{"formula": "Mo2Cu2O5", "sg": "Pmma, No. 51", "xc": "DFT (r2SCAN)", "crystal density [g/cm3]": 5.77, "signed distance to the hull of all other phases (positive above) [meV/atom]": 71, "cohesive energy [eV per atom]": 5.27, "total density of states (TDOS) at EF [per eV per atom]": 0.21}
{"formula": "InFeCuO4", "sg": "P2_1/m, No. 11", "xc": "r²SCAN+U", "crystal density [g/cm3]": 6.04, "signed distance to the hull of all other phases (positive above) [meV/atom]": 28}
{"formula": "Hf3InN5", "sg": "P6_3/mmc, No. 194", "xc": "DFT (r2SCAN)", "crystal density [g/cm3]": 9.49, "signed distance to the hull of all other phases (positive above) [meV/atom]": 145, "cohesive energy [eV per atom]": 6.38}
{"formula": "C3HBN", "sg": "P-3m1, No. 164", "xc": "r²SCAN+rVV10", "crystal density [g/cm3]": 2.16, "signed distance to the hull of all other phases (positive above) [meV/atom]": 18, "cohesive energy [eV per atom]": 6.60}
{"formula": "Nb2ZnMg2Li4S9", "sg": "C2/m, No. 12", "xc": "DFT (r2SCAN)", "crystal density [g/cm3]": 3.31, "cohesive energy [eV per atom]": 4.09}
{"formula": "NbAlInTe5", "sg": "R3m, No. 160", "xc": "r²SCAN+rVV10", "crystal density [g/cm3]": 6.00, "signed distance to the hull of all other phases (positive above) [meV/atom]": 107, "cohesive energy [eV per atom]": 3.60, "total density of states (TDOS) at EF [per eV per atom]": 0.02}
{"formula": "Bi2Pa2NpHfO12", "sg": "Cm", "xc": "hybrid DFT (HSE06)", "crystal density [g/cm3]": 10.42, "signed distance to the hull of all other phases (positive above) [meV/atom]": 41}
{"formula": "AlFeBaLi2As2P", "sg": "Pmmn, No. 59", "xc": "DFT (r2SCAN)", "crystal density [g/cm3]": 4.36, "signed distance to the hull of all other phases (positive above) [meV/atom]": 16, "cohesive energy [eV per atom]": 3.69, "total density of states (TDOS) at EF [per eV per atom]": 0.04}
{"formula": "Mo3As5", "sg": "C2/m", "xc": "r²SCAN+rVV10", "crystal density [g/cm3]": 8.28, "signed distance to the hull of all other phases (positive above) [meV/atom]": 33, "cohesive energy [eV per atom]": 4.44, "total density of states (TDOS) at EF [per eV per atom]": 0.35}
{"formula": "NbScSe4", "sg": "P2/c, No. 13", "xc": "r²SCAN+rVV10", "crystal density [g/cm3]": 5.27, "signed distance to the hull of all other phases (positive above) [meV/atom]": 176, "cohesive energy [eV per atom]": 4.80, "total density of states (TDOS) at EF [per eV per atom]": 0.03}
{"formula": "LaSr2Si", "sg": "P2_1/c, No. 14", "xc": "DFT (r2SCAN)", "crystal density [g/cm3]": 3.58, "signed distance to the hull of all other phases (positive above) [meV/atom]": 21, "cohesive energy [eV per atom]": 3.45, "total density of states (TDOS) at EF [per eV per atom]": 0.46}
{"formula": "Ga9Mn12Nb4Zr2C9", "sg": "C2/m, No. 12", "xc": "DFT-PBEsol", "crystal density [g/cm3]": 7.87, "signed distance to the hull of all other phases (positive above) [meV/atom]": -10, "total density of states (TDOS) at EF [per eV per atom]": 0.70}
{"formula": "cadmium telluride (CdTe)", "sg": "Im-3, No. 204", "xc": "r²SCAN+rVV10", "crystal density [g/cm3]": 2.08, "signed distance to the hull of all other phases (positive above) [meV/atom]": 545, "cohesive energy [eV per atom]": 1.89, "expt.": "CdTe (zincblende, F-43m): density = 5.87 g/cm³; CdTe (β, F-43m): cohesive energy = 2.08 eV per atom (298 K)"}
{"formula": "Sn3MgAs2Br2", "sg": "P-3m1, No. 164", "xc": "r²SCAN+rVV10", "crystal density [g/cm3]": 5.08, "signed distance to the hull of all other phases (positive above) [meV/atom]": 98, "cohesive energy [eV per atom]": 3.26, "total density of states (TDOS) at EF [per eV per atom]": 0.22}
{"formula": "Cu3Si3B2", "sg": "P1, No. 1", "case": "without spin polarization", "xc": "DFT (r2SCAN)", "crystal density [g/cm3]": 4.82, "cohesive energy [eV per atom]": 4.69, "total density of states (TDOS) at EF [per eV per atom]": 0.167}
{"formula": "MoMnSb2", "sg": "P63/m", "xc": "r²SCAN+rVV10", "crystal density [g/cm3]": 6.33, "signed distance to the hull of all other phases (positive above) [meV/atom]": 178, "cohesive energy [eV per atom]": 3.71, "total density of states (TDOS) at EF [per eV per atom]": 0.19}
{"formula": "Rh2Y3Ge", "sg": "Pnma, No. 62", "xc": "DFT (r2SCAN)", "crystal density [g/cm3]": 6.86, "cohesive energy [eV per atom]": 5.38, "total density of states (TDOS) at EF [per eV per atom]": 0.588}
{"formula": "Cu2GeO5", "sg": "Pm", "xc": "DFT (r2SCAN)", "crystal density [g/cm3]": 5.45, "signed distance to the hull of all other phases (positive above) [meV/atom]": 45, "cohesive energy [eV per atom]": 4.26, "total density of states (TDOS) at EF [per eV per atom]": 0.13}
{"formula": "MnCr2C", "sg": "Pnma, No. 62", "xc": "DFT (r2SCAN)", "crystal density [g/cm3]": 7.19, "signed distance to the hull of all other phases (positive above) [meV/atom]": 106, "cohesive energy [eV per atom]": 4.38, "total density of states (TDOS) at EF [per eV per atom]": 0.52}
{"formula": "V2Fe4SrO12", "sg": "R3m, No. 160", "xc": "r²SCAN+U", "crystal density [g/cm3]": 4.16, "signed distance to the hull of all other phases (positive above) [meV/atom]": 50}
{"formula": "PtZn3O5", "sg": "Pmn2_1, No. 31", "xc": "r²SCAN+rVV10", "crystal density [g/cm3]": 7.75, "signed distance to the hull of all other phases (positive above) [meV/atom]": 10, "cohesive energy [eV per atom]": 4.17}
{"formula": "MnBiCsCl6", "sg": "P312, No. 149", "xc": "r²SCAN+U+rVV10", "crystal density [g/cm3]": 3.28, "signed distance to the hull of all other phases (positive above) [meV/atom]": 38}
{"formula": "ZrSnSiO6", "sg": "Imma", "xc": "r²SCAN+rVV10", "crystal density [g/cm3]": 5.51, "signed distance to the hull of all other phases (positive above) [meV/atom]": 50, "cohesive energy [eV per atom]": 6.41}
{"formula": "Ti2O3(TeO3)", "sg": "P21", "xc": "r²SCAN+rVV10", "crystal density [g/cm3]": 4.89, "cohesive energy [eV per atom]": 5.84}
{"formula": "RuAg3S8", "sg": "P2/m, No. 10", "xc": "optB86b-vdW", "crystal density [g/cm3]": 4.99, "signed distance to the hull of all other phases (positive above) [meV/atom]": 33, "total density of states (TDOS) at EF [per eV per atom]": 0.34}
{"formula": "Hf3WN6", "sg": "I212121", "xc": "DFT (r2SCAN)", "crystal density [g/cm3]": 10.82, "signed distance to the hull of all other phases (positive above) [meV/atom]": 9, "cohesive energy [eV per atom]": 7.05}
{"formula": "GeSeS", "sg": "P-4, No. 81", "xc": "r²SCAN+rVV10", "crystal density [g/cm3]": 4.06, "signed distance to the hull of all other phases (positive above) [meV/atom]": 1, "cohesive energy [eV per atom]": 3.63, "expt.": "GeSeS (β): density = 3.6 g/cm³ (phase obtained by shock compression)"}
{"formula": "PtSrAs2O5", "sg": "Cmc2_1, No. 36", "xc": "DFT (r2SCAN)", "crystal density [g/cm3]": 5.94, "signed distance to the hull of all other phases (positive above) [meV/atom]": 57, "cohesive energy [eV per atom]": 4.75}
{"formula": "MoN6", "sg": "P-3m1, No. 164", "xc": "DFT-PBEsol", "crystal density [g/cm3]": 3.58, "signed distance to the hull of all other phases (positive above) [meV/atom]": 693, "total density of states (TDOS) at EF [per eV per atom]": 0.35}
{"formula": "RuAg3NaO5", "sg": "C2/m, No. 12", "xc": "DFT (r2SCAN)", "crystal density [g/cm3]": 6.27, "cohesive energy [eV per atom]": 3.79}
{"formula": "Ir5Mo4Ge", "sg": "P1, No. 1", "xc": "DFT (r2SCAN)", "crystal density [g/cm3]": 15.85, "signed distance to the hull of all other phases (positive above) [meV/atom]": 66, "cohesive energy [eV per atom]": 6.48, "total density of states (TDOS) at EF [per eV per atom]": 0.57}
{"formula": "ZrAsP", "sg": "Pnma", "xc": "r²SCAN+rVV10", "crystal density [g/cm3]": 6.14, "cohesive energy [eV per atom]": 5.25, "total density of states (TDOS) at EF [per eV per atom]": 0.147}